hydroxylated monoclinic ZrO2(-111), with 4.5 bridging OH per nm², reaction O-H* + MoO2Cl2 → O-MoO2Cl* + HCl at a full inhibitor layer of butylphosphonic acid (bound by BuPO3H2 + OH* → PC4H10O3* + H2O; 4.5 per nm²), 1.33 nm² cell, gas at 10 Pa / transition-state theory on optB88-vdW//r2SCAN+rVV10 (remark: not checked against measurements; from a constrained structure, not a true saddle; the reference layer relaxed to a lower form; with estimated vibrations) / log10 of the rate constant of the reaction from the adsorbed state in s⁻¹ (400 °C) -15.8
O-Mo(NtBu)2(NMe2)* on amorphous Al2O3 (7.2 OH nm⁻²) formed from (tBuN)2(NMe2)2Mo and O-H* by HNMe2 elimination, reaction Mo(NtBu)2(NMe2)* + H2 → MoH(NtBu)(NHtBu)(NMe2)*, surface cell area 2.22 nm², p = 10 Pa / transition-state theory on rev-vdW-DF2//r2SCAN+rVV10 (remark: not checked against measurements; one patch of a glass that a learned potential made; the precursor's own reaction is doubtful; the slab has a lower form; with estimated vibrations) / log10 of the rate constant of the reaction from the adsorbed state in s⁻¹ (250 °C) -4.2
Ru (0001), bare, reaction Ti(NMe2)4 → Ti(NMe2)3* + NMe2* (Ti(NMe2)4 = tetrakis(dimethylamido)titanium) at a full inhibitor layer of bis(dimethylamino)dimethylsilane (bound by SiMe2(NMe2)2 → SiC6H17N2* + ½ H2; 1.9 per nm²), surface cell area 1.57 nm², p = 10 Pa / transition-state theory on rev-vdW-DF2//r2SCAN+rVV10 (remark: not checked against measurements; a structure isn't fully relaxed; from a constrained structure, not a true saddle; the inhibitors move aside, over an unknown barrier; with estimated vibrations) / log10 of the rate constant of the reaction from the adsorbed state in s⁻¹ (250 °C) -17.6
amorphous Si3N4 with 4.3 NH2 and 4.3 NH per nm², reaction [CHO2]* + Hf(NMe2)4 → NMe2* + [CHO2]Hf(NMe2)3 (Hf(NMe2)4 = tetrakis(dimethylamido)hafnium) at a full inhibitor layer of HCOOH (bound by HCOOH + NH2* → CHO2* + NH3; 4.3 per nm²), 1.16 nm² cell, gas at 10 Pa / transition-state theory on rev-vdW-DF2//r2SCAN+rVV10 (remark: not checked against measurements; an unconfirmed saddle; its edge-sharing tetrahedra may be unusually reactive; one patch of a glass that a learned potential made; other bonds change too; the slab has a lower form; with estimated vibrations) / log10 of the rate constant of the reaction from the adsorbed state in s⁻¹ (250 °C) 3.3
amorphous HfO2 with 6.7 OH/nm², reaction InMe3 → InMe2* + Me* (InMe3 = trimethylindium), surface cell area 1.19 nm², p = 10 Pa / transition-state theory on optB88-vdW//r2SCAN+rVV10 (remark: r2SCAN+rVV10 missed its lab check on sticking probabilities; one patch of a glass that a learned potential made; the saddle may be that of another motion; with estimated vibrations) / log10 of the rate constant of the reaction from the adsorbed state in s⁻¹ (250 °C) 9.2
amorphous SiO2 with a methylated surface, used as a model of SiOCH, having 2.8 Si-CH3 and 1.4 OH per square nanometer, reaction O-H* + Ru(tmm)(CO)3 → O-Ru(CO)3(tmm·H)* (Ru(tmm)(CO)3 = tricarbonyl(trimethylenemethane)ruthenium) at a full inhibitor layer of butanoic acid (bound by nPrCOOH + OH* → C4H7O2* + H2O; 0.7 per nm²), surface cell area 1.45 nm², p = 10 Pa / transition-state theory on optB88-vdW//r2SCAN+rVV10 (remark: not checked against measurements; one patch of a glass that a learned potential made; the slab may have a lower form; with estimated vibrations) / log10 of the rate constant of the reaction from the adsorbed state in s⁻¹ (250 °C) -11.8
W (110), bare, reaction HfCpCl3 → Hf(C5H5)Cl2* + Cl* (HfCpCl3 = trichloro(cyclopentadienyl)hafnium) at a full inhibitor layer of acetic acid (bound by AcOH → C2H3O2* + ½ H2; 7.4 per nm²), less one molecule per cell,, surface cell area 1.48 nm², p = 10 Pa / transition-state theory on optB88-vdW//r2SCAN+rVV10 (remark: not checked against measurements; its electronic state is in doubt; the inhibitors move aside, over an unknown barrier; with estimated vibrations) / log10 of the rate constant of the reaction from the adsorbed state in s⁻¹ (250 °C) -12.1
bare TiN(100) slab, reaction Ru(tmm)(CO)3 → Ru(tmm)(CO)2* + CO* (Ru(tmm)(CO)3 = tricarbonyl(trimethylenemethane)ruthenium) at a full inhibitor layer of benzenethiol (bound by PhSH → C6H5S* + ½ H2; 2.8 per nm²), surface cell area 1.78 nm², p = 10 Pa / transition-state theory on rev-vdW-DF2//r2SCAN+rVV10 (remark: not checked against measurements; a higher saddle may lie on the way; from a constrained structure, not a true saddle; its electronic state is in doubt; other bonds change too; with estimated vibrations) / log10 of the rate constant of the reaction from the adsorbed state in s⁻¹ (250 °C) 0.3
amorphous TiO2 with 4.1 OH/nm², reaction C4H12NSi* + H2O → C4H13NOSi + H* at a full inhibitor layer of bis(dimethylamino)dimethylsilane (bound by SiMe2(NMe2)2 + H* → SiC4H12N* + C2H7N; 2.0 per nm²), surface cell area 1.46 nm², p = 10 Pa / transition-state theory on optB88-vdW//r2SCAN+rVV10 (remark: r2SCAN+rVV10 missed its lab check on layers' densities and losses; one patch of a glass that a learned potential made; with estimated vibrations) / log10 of the rate constant of the reaction from the adsorbed state in s⁻¹ (250 °C) 1.3
bare Mo(110), reaction MoCl5 → MoCl4* + Cl* at a full inhibitor layer of methanethiol (bound by MeSH → CH3S* + ½ H2; 7.8 per nm²), 1.54 nm² cell, gas at 10 Pa / transition-state theory on rev-vdW-DF2//r2SCAN+rVV10 (remark: not checked against measurements; an unconfirmed saddle; each molecule is taken to wait as the bound ion; the adsorbed precursor is ionized, so this holds only at about one per cell; with estimated vibrations) / log10 of the rate constant of the reaction from the adsorbed state in s⁻¹ (400 °C) 1.2
Si(100)-2×1:H, with a single H on every dimer atom, reaction Si-H* + aniline → Si-NHPh* + H2, surface cell area 1.18 nm², p = 10 Pa / transition-state theory on rev-vdW-DF2//r2SCAN+rVV10 (remark: this method missed its lab check on sticking probabilities; a lower path may exist; with estimated vibrations) / log10 of the rate constant of the reaction from the adsorbed state in s⁻¹ (250 °C) -4.2
W native oxide, modeled as a-WO3 with 4.1 OH/nm², reaction butanal → C4H7O* + H* (as an enolate), surface cell area 1.46 nm², p = 10 Pa / transition-state theory on optB88-vdW//r2SCAN+rVV10 (remark: r2SCAN+rVV10 missed its lab check on sticking probabilities; a lower path may exist; one patch of a glass that a learned potential made; with estimated vibrations) / log10 of the rate constant of the reaction from the adsorbed state in s⁻¹ (250 °C) -1.0
Co (0001), bare, reaction Ru(EtCp)2 → Ru(EtCp)* + EtCp* (Ru(EtCp)2 = bis(ethylcyclopentadienyl)ruthenium) at a full inhibitor layer of acetylacetone (enol) (bound by Hacac → C5H7O2* + ½ H2; 2.7 per nm²), surface cell area 1.47 nm², p = 10 Pa / transition-state theory on optB88-vdW//r2SCAN+rVV10 (remark: not checked against measurements; from a constrained structure, not a true saddle; with estimated vibrations) / log10 of the rate constant of the reaction from the adsorbed state in s⁻¹ (250 °C) -34.0
fully H-covered 4H-SiC(0001) with one adatom on each top Si site, reaction Si-H* + SiMe3(NMe2) → Si-NMe2* + SiHMe3 (SiMe3(NMe2) = (dimethylamino)trimethylsilane), surface cell area 0.98 nm², p = 10 Pa / transition-state theory on rev-vdW-DF2//r2SCAN+rVV10 (remark: this method missed its lab check on sticking probabilities; on the hexagonally stacked one of this polytype's two terraces; with estimated vibrations) / log10 of the rate constant of the reaction from the adsorbed state in s⁻¹ (250 °C) -23.0
amorphous MoO3 with an OH density of 4.1 nm⁻², as a model of native Mo oxide, reaction [C4H9S]* + MoCl5 → Cl* + [C4H9S]MoCl4 at a full inhibitor layer of butanethiol (bound by BuSH + OH* → C4H9S* + H2O; 4.1 per nm²), less one molecule per cell,, surface cell area 1.46 nm², p = 10 Pa / transition-state theory on optB88-vdW//r2SCAN+rVV10 (remark: not checked against measurements; one patch of a glass that a learned potential made; with estimated vibrations) / log10 of the rate constant of the reaction from the adsorbed state in s⁻¹ (400 °C) 7.7